Computed values

the elementary step CH3CH2I* → CH3CHI* + H* on Ir(111) precovered with 1.9 cyclopentadienyl groups per nm² (1.61 nm² surface supercell) was studied in harmonic transition-state theory on RPBE//rev-vdW-DF2 (remark: the layer has a lower arrangement that the search missed; any barrier to entering the layer is left out; further bonds break past the saddle), where its decadic logarithm of the reactive sticking coefficient at 300 °C in the absence of blocking by the layer equals -17.3.
Within harmonic transition-state theory on RPBE//rev-vdW-DF2, the reaction CH3OH* → CH3O* + H* on Ru(0001) precovered with 1.3 (Cp) per nm² (1.59 nm² cell) (remark: any barrier to entering the layer is left out) is found to have a decadic logarithm of the reactive sticking coefficient at 300 °C in the absence of blocking by the layer of -8.2.
Within harmonic transition-state theory on r2SCAN+rVV10//rev-vdW-DF2, the reaction Rh(cod)(Cp)* → Rh(Cp)* + cod* on Rh(111) precovered with 7.6 O per nm² (1.57 nm² cell, cod: 1,5-cyclooctadiene) (remark: the same calculation in rev-vdW-DF2 missed its lab check on clean surfaces' barriers; the layer has a lower arrangement that the search missed; the saddle has no imaginary mode on a rigid slab; the energy of spin polarization is rev-vdW-DF2's; the search may have missed a lower arrangement of the layer; DFT didn't follow the whole path; the slab's lower magnetic state isn't used; may be too fast, as any rise to the separated fragments isn't counted) is found to have a decadic logarithm of the reactive sticking coefficient at 300 °C in the absence of blocking by the layer of -9.1.
the reaction MoH2Cp2* → MoH2(cyclo[CCHCHCHCH])(Cp)* + H* on Mo(110) was studied in harmonic transition-state theory on r2SCAN+rVV10//rev-vdW-DF2 (remark: the same calculation in rev-vdW-DF2 missed its lab check on barriers; it probably has a faster way to split), where its log₁₀ of the surface reaction probability per collision from the gas phase at 300 °C equals 0.0.